{"formula": "orthorhombic RbAgPO4", "sg": "Pccm, no. 49", "xc": "r²SCAN", "volume [Å³ per atom]": 18.4}